Calculations on SiO2-CaO glass (43 mol% CaO, balance SiO2) with r2SCAN+rVV10 (remark: a learned potential made the glass; this method failed its lab check; its conductivities tend to be low) yield an Allen-Feldman thermal conductivity at 600 K of 0.944 W/m·K.
Calculations on amorphous Ge29Te71 with r2SCAN+rVV10 (remark: a learned potential made the glass; this method failed its lab check; its conductivities tend to be low) yield an Allen-Feldman thermal conductivity at 600 K of 0.131 W/m·K.
Calculations on Ta2O5-La2O3-HfO2 glass (29.1 mol% Ta2O5 and 28.3 mol% La2O3, balance HfO2) with r2SCAN+rVV10 (remark: a learned potential made the glass; this method failed its lab check; its conductivities tend to be low) yield an Allen-Feldman thermal conductivity at 100 K of 0.377 W/m·K, an Allen-Feldman thermal conductivity at 150 K of 0.504 W/m·K, an Allen-Feldman thermal conductivity at 200 K of 0.597 W/m·K, an Allen-Feldman thermal conductivity at 250 K of 0.664 W/m·K, an Allen-Feldman thermal conductivity at 400 K of 0.770 W/m·K and an Allen-Feldman thermal conductivity at 500 K of 0.803 W/m·K.
Calculations on Si0.92H0.08 glass (mass density 2.391 g cm⁻³) with r2SCAN+rVV10 (remark: a learned potential made the glass; this method failed its lab check; its conductivities tend to be low) yield an Allen-Feldman thermal conductivity at 100 K of 0.431 W/m·K, an Allen-Feldman thermal conductivity at 150 K of 0.565 W/m·K, an Allen-Feldman thermal conductivity at 200 K of 0.644 W/m·K, an Allen-Feldman thermal conductivity at 250 K of 0.691 W/m·K, an Allen-Feldman thermal conductivity at 400 K of 0.755 W/m·K and an Allen-Feldman thermal conductivity at 500 K of 0.772 W/m·K.